Computed values

Formula	Symmetry	Theory	Result
triclinic B$_{4}$O$_{5}$S	P1	r²SCAN+rVV10	volume 12.8 Å³/atom
MnCo	Imma	DFT-r2SCAN	largest atomic moment 3.51 μB; magnetisation 2.47 T; size of the spin polarisation at Fermi level 34 %; lead of parallel spins over the best other order 14 meV per magnetic atom